Calculated properties

| crystal | space group | system | functional | remark | result |
|---|---|---|---|---|---|
| anatase (TiO2) | - | titanium-site indium (In_Ti) | DFT (r2SCAN) | the spin is unsure | unpaired electrons (charge +2) 1; local moment on the In atom (charge +2, in its PAW sphere) 0.00 μB |
| theta-Al2O3 | #12 | aluminum-site magnesium (Mg_Al), charge +1, spin 1, on the Al site with 6 O at a mean 1.93 Å, about Cs symmetry, nucleus: Al with 4 O at 1.73 to 1.83 Å, 1.83 Å from the atom with the most spin, mean of 2 alike | hybrid DFT (HSE06) | - | quadrupole coupling eQVzz/h of ²⁷Al 10.3 MHz; field-gradient asymmetry η 0.38; net spin on the atom (in its Voronoi cell) -0.003 electrons; net s spin on the atom (in its PAW sphere) -0.003 electrons; net p spin on the atom (in its PAW sphere) -0.005 electrons; net d spin on the atom (in its PAW sphere) 0.001 electrons |